O5 W1 Zr1 in I4mm, #107 / RPBE (remark: doubtful) / electron effective mass 0.46 electron masses
HgBr in I4/mmm, +1.6% uniaxial strain along [100] / rev-vdW-DF2 / electron effective mass 0.32 electron masses
Ba1 Hf2 O6 Pb1 in Pmm2, #25 / GGA-PBEsol / electron effective mass 0.92 electron masses
O9 Te2 V2 in Fdd2, #43, (001) in-plane biaxial strain of -1% / GGA-PBE / electron effective mass 8.49 electron masses
Cd4HfSnO8 in P2/m, +0.5% biaxial strain in the (010) plane / GGA-PBEsol / electron effective mass 0.16 electron masses
ordered Ge0.25Sn0.75O in P4mm, #99, constrained to the CdSn3O4 lattice / rVV10 / electron effective mass 0.30 electron masses
O4 Si1 Zr1 in P-6m2, #187, constrained to the GeSiO4 lattice / GGA-PBEsol / electron effective mass 0.68 electron masses
Fe1 Ga2 La1 O6 in I-42m, #121 / GGA-PBEsol / electron effective mass 1.71 electron masses
YScSi2O7 in C2, +1.2% biaxial strain in the (001) plane / r2SCAN+D3(BJ)-ATM / electron effective mass 1.98 electron masses
zincblende Si0.5Ge0.5, (001) in-plane biaxial strain of +0.75% / GGA-PBE (remark: doubtful: the result may have an error that comes from the set-up or the analysis) / electron effective mass 0.28 electron masses
ZrSnO4 in C2, +0.5% biaxial strain in the (001) plane / DFT-LDA / electron effective mass 0.75 electron masses
Hf1 O6 Pb2 Ti1 in Fm-3m, #225, under uniaxial strain of +1.2% in the [110] direction / r²SCAN (remark: doubtful) / electron effective mass 0.86 electron masses